Simulation summary

O vacancy with added 2 H near the interface of SiO2 on relaxed Si0.25Ge0.75(001), distance from interface 1 into the amorphous SiO2: 0.0 Å | HSE06 (remark: one site in one model; shallow levels aren't counted) | stable charge across the gap of Si0.25Ge0.75: 0.00 e